First-principles data

- (10-10)-oriented CuZr6As2 surface (P-62m, hexagonal), 12.8 Å film: DFT (LDA) density of electronic states g(E) within roughly 0.2 eV on either side of the Fermi level 1.033 states/eV per atom